Formula  Space group  Case  Method  Change in the relaxation volume on pairing [Å³]  Largest displacement of a host atom [Å]  Bader charge of C [e]  Shortest C-Cu distance [Å]  Bader charge of H [e]  Shortest H-Cu distance [Å]
cubic Cu  Fm-3m  C-H interstitial pair, 108-site supercell, C–H distance 2.73 Å, 2 shared host neighbors, C coordinated by 6 Cu and H by 6 Cu  r2SCAN  0.1  0.14  -0.94  1.89  -0.28  1.75